First-principles data

TeAsCl (P63mc), -1.2% uniaxial strain along [1-100] by r2SCAN+rVV10 => calculated smallest direct gap 1.454 eV
Li5NBr2 (Immm), at 4 GPa by HISS => calculated smallest direct gap 4.148 eV